Computed values

With PBEsol on rescaled r²SCAN geometries, we obtain for a free-standing 0.57 nm thick (001) film of TaP [I41md] (4 atomic layers, unlike faces with the top one Ta-terminated, with 9 Cl atoms/nm² adsorbed in an ordered layer on the top face, 300 K, current along the more conductive in-plane <100> axis) (remark: not checked against measurements) a Sharvin conductance per width GSh/W at a Fermi-level offset of -0.2 eV of 5.92 G₀/nm, a Sharvin conductance per width GSh/W at a Fermi-level offset of -0.1 eV of 5.54 G₀/nm, a Sharvin conductance per width GSh/W at a Fermi-level offset of +0.1 eV of 5.87 G₀/nm and a Sharvin conductance per width GSh/W at a Fermi-level offset of +0.2 eV of 4.95 G₀/nm.

Calculations on a substrate-free layer, 1.27 nm thick, parallel to the (10-10) plane of Ti (titanium) [P63/mmc, no. 194] (conduction along [1-210] at 300 K, 10 layers of atoms, each face ending in Ti and cut 0.85 Å above the layer beneath) with PBEsol on rescaled r²SCAN geometries (remark: not checked against measurements; functionals differ widely on its moments) yield a Sharvin conductance per width GSh/W at a Fermi-level offset of -0.2 eV of 10.0 G₀/nm, a Sharvin conductance per width GSh/W at a Fermi-level offset of -0.1 eV of 12.3 G₀/nm, a Sharvin conductance per width GSh/W at a Fermi-level offset of +0.1 eV of 13.7 G₀/nm and a Sharvin conductance per width GSh/W at a Fermi-level offset of +0.2 eV of 16.3 G₀/nm.

With RPBE on rescaled r²SCAN geometries, we obtain for a substrate-free layer, 1.88 nm thick, parallel to the (112) plane of Al3Hf [I4/mmm, no. 139] (TiAl3-type structure, 8 atomic layers, 300 K, conduction along [1-10]) (remark: not checked against measurements) a Sharvin conductance per width GSh/W at a Fermi-level offset of -0.2 eV of 8.09 G₀/nm, a Sharvin conductance per width GSh/W at a Fermi-level offset of -0.1 eV of 7.70 G₀/nm, a Sharvin conductance per width GSh/W at a Fermi-level offset of +0.1 eV of 7.17 G₀/nm and a Sharvin conductance per width GSh/W at a Fermi-level offset of +0.2 eV of 6.71 G₀/nm.

With r²SCAN, we obtain for a substrate-free layer, 1.32 nm thick, parallel to the (100) plane of TaN (tantalum mononitride) [Fm-3m, no. 225] (conduction along [001] at 300 K, 6 atomic planes thick) (remark: not checked against measurements) a ballistic Landauer conductance per width of 16.6 G₀/nm, a ballistic conductance per unit cross-sectional area of 0.973 ×10¹⁵ S/m², a ratio of ballistic conductance per cross-sectional area to that of the bulk of 0.655 and a σ/σ_bulk (same constant τ) of 0.529.